Simulation summary

Q: What does PBEsol (partly with r2SCAN force constants) + T-matrix give for Feᵢ in 4H-carborundum (P6₃mc) (polytype 4H, total charge Q = +2) (remark: not checked against measurements; the defect's scattering is probably a little low; a charged defect's resonance can depend on the cell's size)?
A: The lowest resonant phonon-scattering frequency (sharp or broad, from the scattering phase shifts) is 9.3 THz.

Q: What does PBEsol (partly with r2SCAN force constants) + T-matrix give for Bi_C in cubic diamond (carbon) (charge-neutral, 1 unpaired spin) (remark: not checked against measurements; leaves out scattering by the defect's spin or reorientation; from a small supercell, whose images affect the defect strongly)?
A: The lowest resonant phonon-scattering frequency (sharp or broad, from the scattering phase shifts) is 3.8 THz.

Q: What does r2SCAN + T-matrix give for interstitial H in zinc-blende AlP (F-43m) (charge +1) (remark: not checked against measurements; the defect's scattering is probably a little low; a charged defect's resonance can depend on the cell's size; rough, as an atom is too loosely held to be harmonic)?
A: The lowest resonant phonon-scattering frequency (sharp or broad, from the scattering phase shifts) is 1.5 THz.

Task: estimate the PBEsol (partly with r2SCAN force constants) + T-matrix result for Co_Mg in MgO (magnesium monoxide) (charge state +1) (remark: not checked against measurements; the defect's scattering is probably a little low; a charged defect's resonance can depend on the cell's size).
Answer: lowest resonant phonon-scattering frequency (sharp or broad, from the scattering phase shifts) 11 THz

Q: What does r2SCAN + T-matrix give for interstitial Na in wurtzite ZnO (P63mc) (charge +1) (remark: not checked against measurements; the defect's scattering is probably a little low; a charged defect's resonance can depend on the cell's size)?
A: The lowest resonant phonon-scattering frequency (sharp or broad, from the scattering phase shifts) is 2.5 THz.

Q: What does PBEsol (partly with r2SCAN force constants) + T-matrix give for Al_Sn in cassiterite (tin(IV) oxide) (charge-neutral, 1 unpaired spin) (remark: not checked against measurements; leaves out scattering by the defect's spin or reorientation; sensitive to a small gap between the defect's levels)?
A: The lowest resonant phonon-scattering frequency (sharp or broad, from the scattering phase shifts) is 2.7 THz.

Task: estimate the PBEsol (partly with r2SCAN force constants) + T-matrix result for P on O's site in monoclinic HfO2 (P21/c) (threefold O site, charge +5, P relaxed off the site, like an interstitial beside a vacancy) (remark: not checked against measurements; the defect's scattering is probably a little low; a charged defect's resonance can depend on the cell's size; the host's anharmonic force constants fit less well than usual).
Answer: lowest resonant phonon-scattering frequency (sharp or broad, from the scattering phase shifts) 2.9 THz

Task: estimate the r2SCAN + T-matrix result for K_Al in AlN (aluminium nitride) (charge state -2) (remark: not checked against measurements; the defect's scattering is probably a little low; a charged defect's resonance can depend on the cell's size).
Answer: lowest resonant phonon-scattering frequency (sharp or broad, from the scattering phase shifts) 4.0 THz

Q: What does PBEsol (partly with r2SCAN force constants) + T-matrix give for P_In in bixbyite diindium trioxide (indium site of C2 point symmetry, defect with charge +2 e) (remark: not checked against measurements; the defect's scattering is probably a little low; a charged defect's resonance can depend on the cell's size)?
A: The lowest resonant phonon-scattering frequency (sharp or broad, from the scattering phase shifts) is 2.1 THz.